1. InGaB2P3Sb in Cm: r2SCAN meta-GGA formation enthalpy -0.05 eV per atom
2. Ti4ZnCoN2 in Amm2: DFT-LDA (remark: doubtful: it includes the strain energy of another functional's geometry) formation enthalpy -1.27 eV per atom
3. Mo2RhPt in Pmmm: r2SCAN meta-GGA formation enthalpy -0.26 eV per atom
4. Ba6HfO8 in Fm-3m: HSE06 hybrid DFT formation enthalpy -2.82 eV per atom
5. In4AlN4Sb in R3m: rev-vdW-DF2 formation enthalpy -0.19 eV per atom
6. PtAgCu2 in P4mm: MACE-MPA-0 (machine-learned potential) formation enthalpy -0.02 eV per atom
7. Ba4SrAu2S8 in I4/mmm: GGA-PBEsol formation enthalpy -1.45 eV per atom
8. BaSr2Pb3Se6 in C2/m: r2SCAN meta-GGA formation enthalpy -1.51 eV per atom
9. Al2B3As3Sb2 in Imm2: r2SCAN+D4 (remark: doubtful: it includes the strain energy of another functional's geometry) formation enthalpy 0.11 eV per atom
10. Na2Ga2O2SSe in Pm: GGA-PBEsol formation enthalpy -1.41 eV per atom
11. MgV2O5 in Cmcm: r2SCAN meta-GGA formation enthalpy -2.73 eV per atom
12. MgRuO4F in C2/m: SevenNet-l3i5 (machine-learned potential) formation enthalpy -1.53 eV per atom
13. ordered Mg2Ta0.5Nb0.5N3 in Cm: GGA-PBEsol formation enthalpy -1.09 eV per atom
14. MgOsO4 in Pnc2: HSE06 hybrid DFT formation enthalpy -1.46 eV per atom
15. Mg2Pt4Ag2B in I4/mmm: DFT-LDA (remark: doubtful: it includes the strain energy of another functional's geometry) formation enthalpy -0.49 eV per atom
16. Au2NiIn in I-4m2: BLYP (remark: doubtful: it includes the strain energy of another functional's geometry) formation enthalpy 0.06 eV per atom